First-principles data

crystal, case, theory, remark, result
reaction NH3* + F* → NH2* + HF* on Rh(111) precovered with 6.0 N per nm², 1.01 nm² of surface per periodic cell, optB88-vdW//rev-vdW-DF2, the same calculation in rev-vdW-DF2 missed its lab check on clean surfaces' barriers; the layer rearranges into a lower form than its reference; the layer has a lower arrangement that the search missed, reverse activation energy relative to the separately adsorbed products 0.41 eV
surface reaction NH_ad → H_ad + N_ad on Mo(110) in the presence of 12.5 coadsorbed NH per nm², 1.12 nm² of surface per periodic cell, r²SCAN+rVV10//rev-vdW-DF2, the same calculation in rev-vdW-DF2 missed its lab check on clean surfaces' barriers, "reverse activation energy relative to the separately adsorbed products 1.67 eV; transition-state destabilisation relative to the clean surface, both energies referenced to the gas (positive = less stable) 1.17 eV"
CH3CH2OH* dissociation to CH3CH2O* and H* on the PhEt-covered Ru(0001) surface (1.3 PhEt/nm²), "1.59 nm² cell, PhEt: ethylbenzene", RPBE//rev-vdW-DF2, -, reverse activation energy relative to the separately adsorbed products 1.38 eV
reaction Si3H8* → SiH3SiH2* + SiH3* on Si-terminated tetragonal MoSi2(112) precovered with 12.1 O per nm², 1.24 nm² of surface per periodic cell, RPBE//rev-vdW-DF2, "the surface itself rearranges; the layer has a lower arrangement that the search missed; may include a further rebuilding of the surface; a lower path, on which other bonds change too, may exist; only an estimate, as no saddle converged", reverse activation energy relative to the separately adsorbed products 1.05 eV